Computed values

An In atom (with a share of the trapped electrons; neighbours O at 2.13, 2.20, 2.23, 2.35 and 2.46 Å; nearest metal Ga at 2.72 Å; 3.21 Å from the defect) at interstitial H (charge -1; as a hydroxyl; nearest metals Ga at 2.6 Å, Ga at 2.6 Å, Zn at 3.1 Å, Zn at 3.1 Å and Zn at 3.2 Å) in amorphous InGaZnO4 (cooled at 3 K/ps) was studied in r2SCAN meta-GGA (remark: such values missed their lab check, which had only other elements; a learned potential made the glass; metals trap two of the electrons, and in HSE06 such forms are almost never as stable as charge +1; includes a lasting rearrangement of the glass), where its quadrupole coupling C_Q of ¹¹⁵In equals -196 MHz and its field-gradient asymmetry η equals 0.61.